First-principles data

With PBE+D3(BJ), we obtain for AlGaB2N2As2 in Pmm2 a density of 4.006 g/cm³, a mean distance to the nearest neighbour of 1.882 Å, a mean distance from Al to its 3 nearest neighbours of 1.864 Å and a mean distance from Ga to its 3 nearest neighbours of 1.916 Å.

Calculations on SnGeSi14 in No. 146 with DFT (PBEsol) yield a density of 3.230 g/cm³, a mean distance to the nearest neighbour of 2.367 Å, a lattice constant a of 9.518 Å, a lattice constant c of 11.49 Å, a mean distance from Ge to its 4 nearest neighbours of 2.424 Å and a mean distance from Sn to its 4 nearest neighbours of 2.596 Å.

Calculations on BaCa3Ti4O12 in No. 229 with DFT (PBE) yield a density of 4.416 g/cm³, a mean distance to the nearest neighbour of 2.119 Å, a lattice constant a of 7.841 Å, a mean distance from Ba to its 12 nearest neighbours of 2.809 Å and a mean distance from Ca to its 12 nearest neighbours of 2.760 Å.

With DFT (PBE), we obtain for Sn4SiGe3O16 in Imm2 a density of 6.159 g/cm³, a mean distance to the nearest neighbour of 1.921 Å, a lattice constant a of 6.581 Å, a lattice constant b of 6.589 Å, a lattice constant c of 12.15 Å and a mean distance from Ge to its 6 nearest neighbours of 1.951 Å.

Calculations on Mg2Cd6Se4TeS3 in No. 8 with DFT (PBEsol) yield a density of 4.881 g/cm³, a mean distance to the nearest neighbour of 2.553 Å, a lattice constant a of 13.81 Å, a lattice constant b of 8.471 Å, a lattice constant c of 10.07 Å and a β of the conventional cell of 133.1 °.

Calculations on Zr3TiTe8 in P2/m with PBE+D3(BJ) yield a density of 6.798 g/cm³, a mean distance to the nearest neighbour of 2.834 Å, a lattice constant a of 6.646 Å, a lattice constant b of 3.823 Å, a lattice constant c of 12.91 Å and a β of the conventional cell of 90.23 °.

With DFT (PBE), we obtain for Ca2MgPbGe2 in No. 115 a density of 4.442 g/cm³, a mean distance to the nearest neighbour of 3.008 Å, a mean distance from Mg to its 4 nearest neighbours of 2.966 Å and a mean distance from Pb to its 4 nearest neighbours of 3.090 Å.

With DFT (PBEsol), we obtain for Hf2Zr4Ni3Pt3Ge6 in No. 115 a density of 9.947 g/cm³, a mean distance to the nearest neighbour of 2.575 Å, a lattice constant a of 4.209 Å, a lattice constant c of 18.08 Å, a mean distance from Zr to its 4 nearest neighbours of 2.592 Å and a mean distance from Hf to its 4 nearest neighbours of 2.583 Å.

Calculations on Pb9Cd3SeS5Te6 in No. 8 with r2SCAN meta-GGA yield a density of 7.608 g/cm³, a mean distance to the nearest neighbour of 3.013 Å, a lattice constant a of 7.554 Å, a lattice constant b of 13.09 Å, a lattice constant c of 14.38 Å and a β of the conventional cell of 100.1 °.

With DFT (PBE), we obtain for YScO3 in No. 161 a density of 4.600 g/cm³, a lattice constant a of 5.591 Å and a mean distance from Sc to its 6 nearest neighbours of 2.148 Å. When YScO3 (perovskite, Pnma) is measured, the density is 4.931 g/cm³ (from unit-cell volume).

With PBE+D3(BJ), we obtain for Sb4Se3SI4 in No. 6 a density of 5.782 g/cm³, a mean distance to the nearest neighbour of 2.789 Å, a lattice constant a of 8.577 Å, a lattice constant b of 4.095 Å, a lattice constant c of 10.33 Å and a β of the conventional cell of 90.42 °.

With DFT (PBEsol), we obtain for MgZn7O8 in No. 225 a density of 6.551 g/cm³, a mean distance to the nearest neighbour of 2.125 Å, a lattice constant a of 8.520 Å, a mean distance from Zn to its 6 nearest neighbours of 2.132 Å and a mean distance from Mg to its 6 nearest neighbours of 2.116 Å.